Simulation summary

| Formula | Symmetry | System | Functional | Remark | Result |
|---|---|---|---|---|---|
| RbPrTe₄ | P4/nbm, No. 125 | - | DFT (r2SCAN) | - | energy released on O₂ uptake 6.53 eV per molecule; relative mass taken up as O₂ in the first step 2.2 % |
| Rb₂CuVSe₄ | Fddd, No. 70 | - | r²SCAN+rVV10 | - | energy released on O₂ uptake 4.89 eV per molecule; relative mass taken up as O₂ in the first step 5.3 % |
| RbBiS₂ | R-3m, No. 166 | - | DFT (r2SCAN) | - | energy released on O₂ uptake 4.56 eV per molecule; relative mass taken up as O₂ in the first step 8.9 % |
| Cs₂SiP₂ | Ibam, No. 72 | - | DFT (r2SCAN) | - | energy released on O₂ uptake 8.75 eV per molecule; relative mass taken up as O₂ in the first step 10.5 % |
| Cs₂TeSe₄ | Cmcm, No. 63 | - | r²SCAN+rVV10 | - | energy released on O₂ uptake 3.26 eV per molecule; relative mass taken up as O₂ in the first step 5.1 % |
| Cu₃N₂I₃ | Pmma, No. 51 | - | DFT (r2SCAN) | the crystal is unstable | energy released on O₂ uptake 3.47 eV per molecule |
| LaHf₄Zn₈ | P6/mmm, No. 191 | species: O2 | DFT (r2SCAN) | - | energy released on O₂ uptake 11.79 eV per molecule; relative mass taken up as O₂ in the first step 0.8 % |
| Sr₄Fe₄O₁₁ | P4/mmm, No. 123 | species: O2, start: crystal | r²SCAN+U | the crystal is unstable | energy released on O₂ uptake 1.56 eV per molecule |
| Pd₃Se₂S₄ | P-1, No. 2 | - | DFT (r2SCAN) | the crystal is unstable | energy released on O₂ uptake 3.11 eV per molecule |
| DyGaSb2 | Cmcm | - | DFT (r2SCAN) | - | energy released on O₂ uptake 9.53 eV per molecule; relative mass taken up as O₂ in the first step 3.4 % |
| Li₄OsO₅ | P-1, No. 2 | - | DFT (r2SCAN) | - | energy released on O₂ uptake 1.56 eV per molecule; energy released on CO₂ uptake 1.36 eV per molecule; relative mass taken up as O₂ in the first step 2.7 %; relative mass taken up as CO₂ in the first step 7.4 % |
| K3Au3Sb2 | R-3m | - | r²SCAN+rVV10 | - | energy released on O₂ uptake 5.47 eV per molecule; relative mass taken up as O₂ in the first step 2.2 % |
| Ag₂Cu₇O₈ | Cmm2, No. 35 | species: O2, start: crystal | DFT (r2SCAN) | the crystal is unstable | energy released on O₂ uptake 2.50 eV per molecule |
| Tl₃NbS₄ | I-43m, No. 217 | - | r²SCAN+rVV10 | - | energy released on O₂ uptake 4.88 eV per molecule; relative mass taken up as O₂ in the first step 2.7 % |
| LiInS2 | Pm | - | DFT (r2SCAN) | the crystal is unstable | energy released on O₂ uptake 4.71 eV per molecule |
| CsCu₃Se₂ | R-3m, No. 166 | - | DFT (r2SCAN) | the crystal is unstable | energy released on O₂ uptake 3.32 eV per molecule |